Computed values

compound; case; method; remark; monolayer thickness (from the uncoated surface's top atom to the molecules', not counting H) [Å]
pristine (001) facet of monoclinic-phase WO3; ordered monolayer of the sulfonic acid C12H26O3S (R-SO3H → RSO3* + H*, R = dodecyl, H* on a surface anion), Γ = 1.84 molecules nm⁻², 1/cell; rev-vdW-DF2; "this kind of calculation missed its lab check; protons moved, so the layer isn't quite the equation's product"; 6.5
pristine Co(0001); ordered monolayer of the alkyne C6H10 (R-C≡CH → RCC* + ½ H2, R = butyl), Γ = 3.81 molecules nm⁻², 1/cell; rev-vdW-DF2; this kind of calculation missed its lab check; 5.1
pristine Cu(100); ordered monolayer of the carboxylic acid C11H5F17O2 (R-COOH → RCOO* + ½ H2, R = 1H,1H,2H,2H-perfluorodecyl), Γ = 2.63 molecules nm⁻², 1/cell; rev-vdW-DF2; this kind of calculation missed its lab check; 11.5
pristine (-111) facet of monoclinic-phase HfO2; ordered monolayer of the phosphonic acid C12H11O3P (R-PO(OH)2 → RPO3H* + H*, R = biphenyl-4-yl, H* on a surface anion), Γ = 4.58 molecules nm⁻², 2/cell; rev-vdW-DF2; "this kind of calculation missed its lab check; a proton has passed between the heads, so the equation gives their average form"; 10.1